Q: What does RPBE give for MnCoB₂ (Pmn2₁, #31) (remark: doubtful: it includes the strain energy of another functional's geometry)?
A: The heat of formation is -0.4 eV atom⁻¹.